Crystal & Symmetry & Functional & Energy of mixing from SiO2 and TiO2 in the I-42d structure [meV/atom] \\
\hline
TiSiO$_{4}$ & I$\bar{4}$, no. 82 & SevenNet-0 (machine-learned potential) & -16.40 \\